First-principles data

Ca3K3IO8 (space group R-3m) was studied in DFT-r2SCAN, where its calculated least direct gap with spin-orbit coupling equals 1.24 eV. Within DFT-r2SCAN, PaK5O5 (space group C2/m) is found to have a calculated least direct gap with spin-orbit coupling of 2.36 eV. RaPb2S3 (space group Immm) was studied in r2SCAN+rVV10, where its calculated least direct gap with spin-orbit coupling equals 1.23 eV. Within r2SCAN+rVV10, C4H12N2O9SU (space group C2/m) is found to have a calculated least direct gap with spin-orbit coupling of 2.35 eV.